Simulation summary

Task: estimate the GAM result for TaRu5Si4 (tantalum ruthenium silicide) (space group P4/mmm, tetragonal) (biaxial ε∥ = +0.75%, (110) plane).
Answer: V/N 12.9 Å^3/atom

Task: estimate the BEEF-vdW result for NbIn3 (space group I4/mmm).
Answer: lowest optical phonon frequency at Γ (imaginary shown as negative) 83.00 cm^-1

Q: What does GGA-PBEsol give for the Zr-Mo-In compound Zr2MoIn (space group P4/mmm, tetragonal)?
A: The lowest optical phonon frequency at Γ (imaginary shown as negative) is 121.1 cm^-1, the 300 K lattice-scattering resistivity in the basal plane is 29.86 μΩ·cm, the e-ph resistivity at 300 K (I ∥ c) is 47.47 μΩ·cm, the electron-phonon coupling constant λ is 0.542 and the conduction-electron mean free path at 300 K is 5.200 nm.

Task: estimate the PET-OMat-S (machine-learned potential) result for L12 PtNi3 (space group Pm-3m).
Answer: V/N 12.1 Å^3/atom